{"compound": "rhodium deposited at 0.05 monolayers per second on the (100) face of rhodium at 520 K", "method": "PBE barriers and bonds in kinetic Monte Carlo", "base-10 logarithm of the areal density of islands in cm⁻²": 12.75, "bare seed fraction at 1 ML [%]": 11.0}
{"compound": "silver deposited at 0.1 monolayers per second on the (100) face of silver at 285 K", "method": "PBE barriers and bonds in kinetic Monte Carlo", "base-10 logarithm of the areal density of islands in cm⁻²": 12.44, "bare seed fraction at 1 ML [%]": 8.78}